Computed values

1. the reaction AlH(CH3)2* → Al(CH3)2* + H* on Al-terminated Al3Ti(110) precovered with 10.0 Cl per nm², 1.4 nm² cell: optB88-vdW//rev-vdW-DF2 (remark: the same calculation in rev-vdW-DF2 missed its lab check on clean surfaces' barriers; the layer has a lower arrangement that the search missed; the barrier may be far too high, as the path may not begin at the reactant's lowest pose; the saddle has no imaginary mode on a rigid slab; the surface itself rearranges; may include a further rebuilding of the surface; any barrier to entering the layer is left out) apparent activation energy relative to the gas-phase reactant -1.20 eV
2. I loss from adsorbed AlI3 to give AlI2* and I* on Al/Ir-terminated IrAl(110) with 3.9 atoms/nm² of predeposited Al, cell cross-section 1.02 nm^2: optB88-vdW//rev-vdW-DF2 (remark: the same calculation in rev-vdW-DF2 missed its lab check on clean surfaces' barriers) apparent activation energy relative to the gas-phase reactant -2.47 eV, ΔETS relative to the clean surface (gas-phase reference for both) 0.67 eV
3. dissociation of adsorbed CH3CH2I into adsorbed CH3CHI and H on CH2CHCH2-precovered Mo(110) (2.7 CH2CHCH2 per nm²), cell cross-section 1.12 nm^2: r2SCAN+rVV10//rev-vdW-DF2 (remark: the same calculation in rev-vdW-DF2 missed its lab check on clean surfaces' barriers; the barrier may be too high, as the path starts above the reactants' lowest state; any barrier to entering the layer is left out; a reactant or product has no intact minimum; further bonds break past the saddle) apparent activation energy relative to the gas-phase reactant -0.33 eV
4. the reaction Ti(N(CH3)2)2Cl2* → Ti(N(CH3)2)2Cl* + Cl* on Si-terminated C54-TiSi2(111) precovered with 7.3 CH3 per nm², 1.36 nm² cell: r2SCAN+rVV10//rev-vdW-DF2 (remark: the same calculation in rev-vdW-DF2 missed its lab check on clean surfaces' barriers; the layer has a lower arrangement that the search missed; the surface itself rearranges; counts from the reactant's rearranged layer; the top may be too high, as its layer is in a higher form than the reactant's; may include a further rebuilding of the surface) apparent activation energy relative to the gas-phase reactant 1.24 eV
5. O2(ads) → 2 O(ads) on Cp-covered Ir(111) (1.9 Cp nm⁻²), cell cross-section 1.61 nm^2: RPBE//rev-vdW-DF2 (remark: the layer has a lower arrangement that the search missed; any barrier to entering the layer is left out) apparent activation energy relative to the gas-phase reactant -0.86 eV
6. Mo(C6H6)2* splitting into Mo(C6H6)* and C6H6* on the (112) facet of tetragonal MoSi2, Si-terminated, with 19.4 Mo per nm² preadsorbed, cell cross-section 1.65 nm^2: rev-vdW-DF2 (remark: this method missed its lab check on clean surfaces' barriers; the barrier may be far too high, as the path may not begin at the reactant's lowest pose; the surface itself rearranges; only an estimate, as no saddle converged) apparent activation energy relative to the gas-phase reactant -4.71 eV
7. reaction TiCpCl3* → TiCpCl2* + Cl* on Al-terminated γ-TiAl(110) precovered with 17.5 Al per nm², cell cross-section 1.37 nm^2: rev-vdW-DF2 (remark: this method missed its lab check on clean surfaces' barriers) apparent activation energy relative to the gas-phase reactant -1.17 eV
8. reaction HCl* → Cl* + H* on Si-terminated MnP-type RhSi(011) (axes b < a < c) precovered with 15.2 F per nm², cell cross-section 1.58 nm^2: r2SCAN+rVV10//rev-vdW-DF2 (remark: the same calculation in rev-vdW-DF2 missed its lab check on clean surfaces' barriers; the layer has a lower arrangement that the search missed; the surface itself rearranges; the layer rearranges into a lower form than its reference; may include a further rebuilding of the surface; the layer is metastable; only an estimate, as no saddle converged; a reactant or product has no intact minimum) apparent activation energy relative to the gas-phase reactant -0.08 eV, ΔETS relative to the clean surface (gas-phase reference for both) 0.18 eV
9. reaction Ru(chd)(CO)3* → Ru(CO)3* + chd* on Ru(10-15) precovered with 5.9 NH per nm², 1.69 nm² cell, chd: 1,3-cyclohexadiene: RPBE//rev-vdW-DF2 (remark: the layer rearranges into a higher form than its reference, and a lower one may exist; the search may have missed a lower arrangement of the layer; DFT didn't follow the whole path) apparent activation energy relative to the gas-phase reactant 1.59 eV
10. the reaction SiHCl3* → SiHCl2* + Cl* on Si-terminated Mo3Si(110) precovered with 14.8 F per nm², 1.35 nm² cell: optB88-vdW//rev-vdW-DF2 (remark: the same calculation in rev-vdW-DF2 missed its lab check on clean surfaces' barriers; the layer has a lower arrangement that the search missed; the barrier may be too high, as the path starts above the reactants' lowest state; the surface itself rearranges; counts from the reactant's rearranged layer; the top may be too high, as its layer is in a higher form than the reactant's; may include a further rebuilding of the surface; a lower path may have been missed) apparent activation energy relative to the gas-phase reactant 3.24 eV
11. the reaction SiH3CH3* → SiH2CH3* + H* on Si-terminated TaSi2(10-12) precovered with 15.7 F per nm², 1.53 nm² cell: rev-vdW-DF2 (remark: this method missed its lab check on clean surfaces' barriers; the layer has a lower arrangement that the search missed; the surface itself rearranges; counts from the reactant's rearranged layer; the search may have missed a lower arrangement of the layer; may include a further rebuilding of the surface; any barrier to entering the layer is left out) apparent activation energy relative to the gas-phase reactant 0.20 eV
12. Si3H8* → SiH3SiH2SiH2* + H* over Ni-terminated δ-Ni2Si(100) (axes b < a < c) in the presence of 5.7 Cl per nm², cell cross-section 1.05 nm^2: r2SCAN+rVV10//rev-vdW-DF2 (remark: the same calculation in rev-vdW-DF2 missed its lab check on clean surfaces' barriers) apparent activation energy relative to the gas-phase reactant -1.84 eV, ΔETS relative to the clean surface (gas-phase reference for both) 2.09 eV